Computed values

α-cristobalite SiO$_{2}$(101) slab with 4.9 single Si–OH groups per square nanometer of surface, reaction O-SiCl3* + OH → O-SiCl2(OH)* + Cl (ligand's substitution by a radical; following O-H* + SiCl4 → O-SiCl3* + HCl; the grafted Si is bonded to one O of the surface), periodic cell with a 1.63 nm² cross section | transition-state theory on HSE06-D3(BJ)//r2SCAN+rVV10 (remark: not checked against measurements; a barrierless path may exist; a lower path may exist) | log10 of the rate of crossing the barrier in s⁻¹ (from the gas at 1 Torr, per free site, 100 °C) 1.6 | log10 of the rate of crossing the barrier in s⁻¹ (from the gas at 1 Torr, per free site, 200 °C) 1.9 | log10 of the rate of crossing the barrier in s⁻¹ (from the gas at 1 Torr, per free site, 300 °C) 2.1 | log10 of the rate of crossing the barrier in s⁻¹ (from the gas at 1 Torr, per free site, 400 °C) 2.3
the reaction Al(CH3CH(CH2)CH3)F2* → AlF2* + CH3CH(CH2)CH3* on Al-terminated Ni2Al3(10-11) | r2SCAN+rVV10//rev-vdW-DF2 (remark: this method puts whole depositions too far uphill) | reaction energy (each species adsorbed separately) 0.41 eV
vacuum-separated ZrO$_{2}$ (101) slab containing 8 cation planes and constructed from the non-centrosymmetric orthorhombic structure (space group Pca2_1), polarization axis c, +3% applied biaxial strain, 1 OH⁻ bound to the positively poled surface and as many H⁺ to the negatively poled one per 39 Å² cell | LDA on r2SCAN+rVV10 geometries (remark: not checked against measurements; the bare film is only metastable) | energy change from the bare film (per pair of charges put on the faces, taking up H2O, negative if favorable) -2.189 eV
dimerized Ge(100) slab (2×1 reconstruction, one terminal H per dimer atom), band of the antisymmetric N-C stretch of CH3 bonded to N (one mode per cell) at the reacting site after the step Ge-H* + SiMe3(NMe2) → Ge-NMe2* + SiHMe3, lateral cell size 1.3 nm² | GGA-PBEsol (remark: the product may have lower forms) | mean length of the stretching bonds 1.447 Å